crystal & space group & case & theory & remark & result \\
\hline
gaseous NbF5(PMe3) & - & name: pentafluoro(trimethylphosphine)niobium & binary-encounter-Bethe (BEB) theory on G0W0 levels//ωB97X-D3(BJ) & not checked against measurements & total electron impact ionisation cross-section at 12 eV 0.190 Å²; total electron impact ionisation cross-section at 15 eV 1.02 Å²; total electron impact ionisation cross-section at 20 eV 5.29 Å²; total electron impact ionisation cross-section at 30 eV 12.4 Å²; total electron impact ionisation cross-section at 50 eV 19.2 Å²; total electron impact ionisation cross-section at 70 eV 21.4 Å² \\
4H-SiC & P63mc & C on Si's site next to C on Si's site, 4H polytype, charge +2, on the Si site with 4 C at 1.88 to 1.89 Å, atom: Si with 4 C at 1.86 to 1.96 Å, 2.9 Å from the defect & r²SCAN & - & ground-state q$_{Bader}$(Si) 2.68 e; shift in the QTAIM atomic charge of Si from its value in the defect-free crystal -0.06 e \\